InGaZnO4 (amorphous, low density, 5.53 g/cm³), O atom (neighbours Ga at 1.80 Å (which has 3 O), Zn at 2.20 Å (5 O), In at 2.22 Å (5 O), In at 2.40 Å (6 O); 2.51 Å from the defect) at an O vacancy (charge +2; the missing O was bonded to 2 In, 1 Ga and 1 Zn; nearest metals Ga at 2.2 Å, In at 2.3 Å, In at 2.6 Å, Zn at 3.7 Å and Zn at 3.7 Å), broadened by 1 eV, energy scale aligned to the experimental peak of ZnO; r²SCAN with a full core hole (remark: not checked against measurements; a learned potential made the glass; includes a lasting rearrangement of the glass); peak cross-section of the O K-edge absorption (1st of 2 peaks): 1.20 Mb; peak cross-section of the O K-edge absorption (2nd of 2 peaks): 0.90 Mb